With HSE06, we obtain for tetragonal In2 N1 P1 (space group P-4m2, no. 115) (remark: doubtful: it includes the strain energy of another functional's geometry) a mixing energy relative to InP and InN in the F-43m structure of 165.3 meV atom⁻¹.